| Formula | Case | Method | Remark | Result |
|---|---|---|---|---|
| stibnite (antimony(III) sulfide) | boron interstitial (B_i) | r²SCAN+rVV10 with HSE06 band edges | a lower state may be missing | most positive thermodynamically stable charge state 3 e; lowest stable charge state -1 e |
| bare TiN(100) | ordered monolayer of the carboxylic acid C19H38O2 (R-COOH → RCOO* + ½ H2, R = octadecyl) | BEEF-vdW on rev-vdW-DF2 geometries | not checked against measurements; a small difference, which magnifies errors | grafting energy per additional molecule between grafting densities of 3.20 and 3.74 nm⁻² (negative = favourable) -4.4 eV; grafting energy per additional molecule between grafting densities of 3.74 and 4.48 nm⁻² (negative = favourable) -3.6 eV |
| one adsorbed Nb atom on an Ti(0001) substrate | - | transition-state theory on RPBE with PBEsol's prefactor | the same calculation in r2SCAN+rVV10 missed its lab check on barriers; functionals disagree on its spin; only a scale, as the barrier is under 3 kT | per-path rate constant for hopping in the lowest-barrier direction at 25 °C 1e+12 s⁻¹; per-path rate constant for hopping in the lowest-barrier direction at 100 °C 1.3e+12 s⁻¹; per-path rate constant for hopping in the lowest-barrier direction at 250 °C 1.6e+12 s⁻¹; per-path rate constant for hopping in the lowest-barrier direction at 400 °C 1.8e+12 s⁻¹ |
| zinc-blende-type ZnS alloyed with Ca at a cation fraction of 25% | unstressed, disorder represented by a single Zn36Ca12S48 quasirandom cell | r²SCAN+rVV10 | - | average AIM (Bader) charge of Zn 0.96 e; average AIM (Bader) charge of Ca 1.51 e; average AIM (Bader) charge of S -1.10 e |